m-HfO2, fluorine substituting for oxygen paired with sulfur substituting for oxygen, charge 0, spin 1/2, on the O site with 3 Hf at a mean 2.08 Å and the O site with 3 Hf at a mean 2.08 Å, about C1 symmetry, nucleus: Hf with 5 O at 2.12 to 2.20 Å, 1 F at 2.30 Å and 1 S at 2.40 Å, with the most spin; HSE06 (remark: hardly checked against measurements for such a metal; this charge is never the stable one; the orbital term is left out, and may be large; the isotropic part lacks core polarization); principal ¹⁷⁷Hf hyperfine value (smallest in size) -25.3 MHz; principal ¹⁷⁷Hf hyperfine value (middle in size) -37.3 MHz; principal ¹⁷⁷Hf hyperfine value (largest in size) -51.7 MHz
non-crystalline In–Ga–Zn oxide with [In]:[Ga]:[Zn] = 5:1:6, In atom (bonded to 6 O; 2.55 Å from the defect) at interstitial H (charge +1; as a hydroxyl; nearest metals Zn at 2.4 Å, In at 2.5 Å, In at 2.6 Å, In at 2.7 Å and In at 3.0 Å); r²SCAN (remark: such values missed their lab check, which had only other elements; a learned potential made the glass; the structure isn't a minimum in HSE06; the sign means little, as η is near 1); quadrupole coupling C_Q of ¹¹⁵In -114 MHz; field-gradient asymmetry η 0.90
slab of GaN with SiO2-covered polar faces, N atom (bonded to 1 O at 1.49 Å and 2 Ga at 1.94 to 1.95 Å; bonded to the added O; 1.0 Å into the GaN from the interface at the Ga face (0001) of GaN) at a Ga dangling bond (backed by three N) with added O (charge +1; 0.3 Å into the GaN from the interface at the Ga face (0001) of GaN) in a stack; HSE06 ΔSCF (remark: atoms' shifts narrowly missed their lab check; one small model of the interface); core-level N 1s binding-energy shift (relative to the mean line inside the GaN without the defect) 2.11 eV
one magnesium atom incorporated substitutionally on the tantalum sublattice 0.6 Å beneath the epsilon-TaN(10-11) surface terminated by nitrogen; BEEF-vdW on rescaled rev-vdW-DF2 geometries (remark: the same calculation in rev-vdW-DF2 missed its lab check on pure metals); substitution energy (Mg taken from solid Mg, Ta returned to solid Ta) -0.25 eV; segregation energy (from the like site 3.7 Å deep, negative if this site is favored) -1.34 eV
clean MgO(100), N atom (bonded to 2 C and Si, and to Mg of the surface; one of 2 alike) of intact adsorbed SiH2(NEt2)2, at a coverage of 0.57/nm²; PBEsol ΔSCF on r2SCAN+rVV10 geometries (remark: not checked against measurements); core-level N 1s binding-energy shift (relative to N bonded to 2 C and Si in gaseous SiH2(NEt2)2) -0.86 eV
H-passivated Si(110) (initially one H per top-layer Si) with HF added at a coverage of 1.6 nm⁻², recoil ejection of F from the surface, kick along the outward normal to the F atom, which has 1 F-Si bond to the surface and is outermost, 1.25 nm² cell at 0 K, one trajectory after a recoil of 5.33 eV, the departing fragment being the kicked atoms with any ligands that hung on them, less any that have broken away; r2SCAN molecular dynamics (remark: may be off, as the trajectory didn't conserve energy well); magnetic moment within the departing fragment's atomic spheres (at 7.59 fs) 0.00 μB; magnetic moment within the departing fragment's atomic spheres (at 16.38 fs) 0.00 μB; magnetic moment within the departing fragment's atomic spheres (at 31.38 fs) 0.00 μB; magnetic moment within the departing fragment's atomic spheres (at 62.88 fs) 0.03 μB; magnetic moment within the departing fragment's atomic spheres (at 109.38 fs) 0.06 μB; magnetic moment within the departing fragment's atomic spheres (at 158.88 fs) 0.06 μB
substitutional Ti on the Ni site in amorphous Ni55W45, mean across local environments, one per site; RPBE on r2SCAN geometries (remark: the same calculation in r2SCAN missed its lab check; a learned potential made the glass; only 1 site gave a value; sites were chosen for an easy hop of the host's atom); activation energy of the vacancy hop relative to Ni's own (barrier difference less binding) -0.73 eV
hydroxylated α-Al2O3(0001) surface with 15.3 bridging OH groups per nm², O atom (in C6H14O3V; bonded to V; accepting an H bond from O) of the adsorbed product of the step O-H* + VO(OiPr)3 → O-VO(OiPr)2* + iPrOH, at a coverage of 0.73/nm²; r2SCAN ΔSCF on r2SCAN+rVV10 geometries (remark: its lab check passed, but had no case like this; the product may have lower forms); initial-state part of the O 1s shift (relative to the substrate's own line) 2.00 eV
tetragonal TiBaO3 (space group #99), lead substituting for titanium, optimal growth conditions for doping, Pb at -1.39 eV and Ti at -8.87 eV on a chemical-potential scale where the pure elements are 0; r2SCAN with HSE06 band edges (remark: the perfect host is probably unstable at 0 K; not checked against measurements); formation energy with Fermi level at valence band top (charge 0) 0.32 eV; formation energy with Fermi level at valence band top (charge -1) 3.19 eV; formation energy with Fermi level at valence band top (charge -2) 5.62 eV; formation energy with Fermi level in mid gap 0.32 eV
periodic (101) heterostructure of rutile-structured TiO2 and HfO2, 3 cation layers alternating with 1, unstressed Pc phase, parent rutile axes; PBEsol (remark: not checked against measurements; the rutile cell can't hold a distortion that may lower it; functionals disagree on whether it's polar; undoped rutile TiO2 comes out much too soft); mean polar displacement of Ti along a 0.068 Å; mean polar displacement of Ti along b 0.000 Å; mean polar displacement of Ti along c 0.043 Å
HfF4(100) surface, ligand transfer F* + Zn(C2H5)2 → C2H5* + ZnF(C2H5), which hands C2H5 to a top Hf atom (originally bonded to 6 F), 1.52 nm^2 surface supercell; RPBE//r2SCAN+rVV10 (remark: r2SCAN+rVV10 missed its lab check on barriers; a higher saddle may lie on the way; the barrier may be largely the molecule's release from another site); activation barrier (from the adsorbed state) 0.46 eV; transition-state energy (relative to the separated reactants) 0.91 eV; reverse barrier (from the adsorbed products) 0.37 eV; overall barrier (largest rise from any state to a later one, desorption included) 1.37 eV
gas-phase formation of AlH(CH3)Cl and Si(CH3)4 from Al(CH3)2Cl and SiH(CH3)3 via ligand exchange; PBE0-D3(BJ)//ωB97X-D3(BJ) (remark: not checked against measurements); activation enthalpy at 298 K (from separated reactants, singlet path) 80.8 kJ/mol
O_i near the a-HfO2/a-InGa3Zn2O8 interface, a-HfO2, 0.7 Å from interface 1, 2 O (q = +2) or 2 Hf + 2 Zn (q = -2) neighbors, EF at a-InGa3Zn2O8 VBM, chemical potential from the O2 molecule; HISS (remark: one site in one model; includes a wider rearrangement of the stack; not converged with the cell's size; not checked against measurements); formation energy (charge 0) 0.52 eV
cubic Cu (space group #225), brittle cleavage along a (100) sheet of Al solutes occupying Cu lattice sites, 3.92 Al atoms/nm² (1 per 4 primitive surface cells), charge-neutral supercell, cleaved between atomic layers 1.79 Å apart, Al on the relaxed cleavage surface; r²SCAN; Bader charge of Al 1.22 e; shortest Al-Cu distance 2.528 Å; height of Al above the outermost host atom 0.06 Å
amorphous In-Zn oxide (In:Zn = 1:5), Zn atom (with a share of the trapped electrons; neighbours O at 1.96, 2.02 and 2.04 Å; nearest metal In at 2.55 Å; 2.52 Å from the defect) at an O vacancy holding one H (charge -1; as H on metal; the missing O was bonded to 4 Zn; nearest metals Zn at 1.9 Å, Zn at 1.9 Å, Zn at 2.0 Å, Zn at 2.5 Å and In at 3.0 Å); r2SCAN ΔSCF (remark: not checked against measurements; a learned potential made the glass; it may ionize in a larger cell; metals trap two of the electrons, and in HSE06 such forms are almost never as stable as charge +1; without the cell's charged background, about 0.2 eV higher per unit of positive charge); core-level Zn 2p binding-energy shift (relative to its element's mean in the defect-free film) 0.17 eV
SiO2(101) (α-cristobalite, 4.9 single silanols/nm²), reaction O-WF4(OH)* + H2O → O-WF3(OH)2* + HF (co-reactant's ligand exchange; following O-H* + WF6 → O-WF5* + HF and then O-WF5* + H2O → O-WF4(OH)* + HF; the grafted W is bonded to one O of the surface), slab area 1.63 nm² per cell; r2SCAN+rVV10; zero-point correction to the activation barrier (from the adsorbed state) -0.03 eV; zero-point correction to the transition-state energy (relative to the separated reactants) 0.09 eV; zero-point correction to the adsorption energy before reaction 0.12 eV; zero-point correction to the reaction energy (from the separated reactants to the separated products) -0.01 eV
wurtzite GaN (space group P63mc), Ge on Ga's site next to Mn on Ga's site, net spin 3 μB at charge +2 and 4 μB at charge +1; DD-r2SCAN (remark: the pair isn't bound at some charges; such values missed their lab check); vertical emission energy if radiative (electron capture at charge +2) 2.38 eV; vertical photoionization energy (electron release from charge +1) 3.66 eV; vertical photoionization energy (hole release from charge +2) 1.31 eV
a-HfO2/a-InGaZn4O7 stack, Zn atom (bonded to 3 O at 1.86 to 1.91 Å; 2.9 Å from the defect's centre; 5.9 Å into the amorphous InGaZn4O7 from the interface) at an O vacancy (charge +2; 5.5 Å into the amorphous InGaZn4O7 from the interface) in a stack; r2SCAN ΔSCF on HSE06 geometries (remark: atoms' shifts narrowly missed their lab check; one small model of the interface; includes a wider rearrangement of the stack); core-level Zn 2p binding-energy shift (relative to the same atom without the defect) 1.29 eV
reaction W((CH3)3CN)2(N(CH3)2)2(g) → W(s) + 2 CH3C(CH2)CH3(g) + 2 CH3NCH2(g) + 2 H2(g) + N2(g); optB88-vdW//rev-vdW-DF2 (remark: this method missed its lab check, putting depositions too far uphill); electronic reaction energy 4.50 eV; reaction free energy with each gas at 1 bar (200 °C) -0.54 eV; reaction free energy with each gas at 1 bar (300 °C) -1.43 eV; reaction free energy with each gas at 1 bar (400 °C) -2.32 eV
gas-phase reaction CH2CCHCHCHCCH → CHCCHCCHCCH + H2; optB88-vdW//PBE0-D3(BJ) (remark: not checked against measurements); reaction enthalpy at 298 K 198.9 kJ/mol
4H-SiC (space group P63mc), B on Si's site, on the 2b site with 4 C neighbours at a mean 1.89 Å; r²SCAN; unpaired electrons (charge 0) 1; unpaired electrons (charge -1) 0.0
amorphous In2O3, O atom (neighbours In at 2.07 Å (which has 4 O), In at 2.14 Å (5 O), In at 2.19 Å (6 O), In at 2.25 Å (5 O); 2.76 Å from the defect) at interstitial H (charge -1; as H on metal; nearest metals In at 1.9 Å, In at 2.8 Å, In at 2.8 Å, In at 3.1 Å and In at 3.5 Å); r²SCAN (remark: not checked against measurements; a learned potential made the glass; usually not the lowest form at this charge; without the cell's charged background, about 0.2 eV higher per unit of positive charge; with the core hole its sign may differ); initial-state O 1s binding-energy shift (relative to its element's mean in the defect-free film) 0.35 eV; initial-state O 1s binding-energy shift (relative to the same atom without the defect) -0.23 eV
bare monoclinic ZrO2(001), ordered monolayer of the sulfonic acid C8H18O3S (R-SO3H → RSO3* + H*, R = octyl, H* on a surface anion); BEEF-vdW on rev-vdW-DF2 geometries (remark: not checked against measurements; the surface may rebuild to a lower form; a small difference, which magnifies errors; at one density or more, includes a rearrangement of the surface); reaction energy per added molecule (on going from 2.48 to 3.73 per nm², negative if favourable) -2.2 eV
cubic RuSi (space group #221), isotropic in-plane tensile strain, (111) orientation, out-of-plane lattice spacing optimized; r²SCAN; volume change (at 0.8% biaxial strain) 0.6 %; volume change (at 2% biaxial strain) 1.8 %; volume change (at 4% biaxial strain) 4.3 %